DFT results

* ordered Cs3OCl0.5Br0.5 (space group Cmmm), fixed Rb6O2ClBr cell: CAM-B3LYP calculated energy gap 4.92 eV
* Nb3W4Mo (space group I4/mmm), at a pressure of 10 GPa: SOGGA volume per atom 15.6 Å³/atom
* MgZrIrIn (space group F-43m): r²SCAN ΔHf -0.58 eV/atom
* Ta5Cr2 (space group C2/m), fixed Ta5Mo2 cell: GGA-PBEsol density of states within about 0.2 eV of the Fermi energy 1.077 states/eV per atom, Voigt–Reuss–Hill shear modulus 52.83 GPa, Young's modulus (Voigt–Reuss–Hill average) 143.6 GPa, ν_VRH 0.359, vL (polycrystal) 4.121 km/s, isotropic aggregate VS 1.931 km/s
* Ir2Mo2Si3Ge (space group P4mm): PET-OMat-S (machine-learned potential) (remark: without LO-TO splitting) ω_max(Γ) 323 cm⁻¹
* TiRuNi3Al3 (space group Amm2): LDA density of states within about 0.2 eV of the Fermi energy 0.618 states/eV per atom
* Lu4FeMg3 (space group P4/mmm): HSE volume per atom 24.0 Å³/atom
* SrMnZnAs (space group P4/nmm), fixed SrMnZnP cell: HSE (remark: doubtful: a control may not isolate what it is meant to, or may not be quite as described) magnetic moment 1.05 μB/atom
* UNi4In (space group F-43m): MGGAC density of states within about 0.2 eV of the Fermi energy 1.147 states/eV per atom, spin polarization around the Fermi energy 41.44 %, maximum atom-resolved spin moment 2.355 μ_B
* Au4Ni3 (space group Cm): PET-OMat-S (machine-learned potential) lowest zone-center optical phonon frequency (negative if imaginary) 67.93 cm⁻¹
* MgBe3SeTe3 (space group Amm2): MACE-MPA-0 (machine-learned potential) lowest zone-center optical phonon frequency (negative if imaginary) 56.92 cm⁻¹
* Hg4STe3 (space group P-43m): r²SCAN volume per atom 33.1 Å³/atom
* La3Au2Si4 (space group C2/m): LDA density of states within about 0.2 eV of the Fermi energy 0.477 states/eV per atom
* ordered Hf0.5Zr0.5Sb0.5P0.5 (space group P-6m2): PET-MAD-S 1.6 (machine-learned potential) K0 118 GPa
* Hg6TeS3Se2, sheet: SCAN calculated energy gap 0.43 eV
* ordered InCuHfSe2.5S0.5 (space group Pm), -1.5% [100] uniaxial strain: MACE-MPA-0 (machine-learned potential) volume per atom 24.3 Å³/atom